Computed values

## SrTaNO2 in Pm, neutral tantalum vacancy (next to 3 N and 3 O), 30-atom cell, from the pure elements
DFT (PBEsol) results
defect formation enthalpy ΔH_f: 7.4 eV